DFT results

| Crystal | Space group | Functional | Modulus of elasticity in shear [GPa] | Elastic modulus (E) [GPa] |
|---|---|---|---|---|
| HfCoGa5 | P4/mmm | r²SCAN | 60 | 155 |